DFT results

formula & symmetry & system & functional & remark & result \\
\hline
monoclinic C₂HgN₂Se₂ & C2/m, monoclinic & under 2 GPa pressure & SevenNet-0+D3(BJ) (machine-learned potential) & doubtful: it relaxed to a cell whose proportions differ from the given one's by over 8% & volume per atom 18.7 Å3/atom \\
rhombohedral Ge₃Bi₂Se₂Te₄ & R3m, rhombohedral & - & rev-vdW-DF2 & - & formation energy -0.15 eV/atom \\
monoclinic Sn₂Ca₄S₃O₅ & Pm, monoclinic & biaxially strained by -0.5% in the (001) plane & DFT-r2SCAN & - & volume per atom 17.4 Å3/atom \\
monoclinic InAuGeSe₂S₂ & C2, monoclinic & under uniaxial strain of +1.6% in the [100] direction & DFT-r2SCAN & - & electron effective mass 0.16 m_e \\
triclinic TaInO₄ & P1, triclinic & - & DFT-r2SCAN & - & D_calc 8.158 g cm⁻³; ⟨d_NN⟩ 1.967 Å; a-axis length 7.063 Å; lattice parameter b 7.140 Å; unit-cell parameter c 7.563 Å; average nearest-neighbor distance at the 6-coordinate In site 2.179 Å \\
L12 SnPd₃ & - & - & DFT-PBEsol & - & optical reflectance for 589 nm light 68.34 %; refractive index n (λ = 589 nm) 3.370; k (589 nm) 4.845; k (193 nm) 1.809 \\
monoclinic SiSTe & P2/m, monoclinic & - & DFT-HSE06 & doubtful: it includes the strain energy of another functional's geometry & formation energy -0.20 eV/atom \\
SrCF & C2/m & - & DFT-r2SCAN & - & Debye temperature from elastic constants 295.4 K \\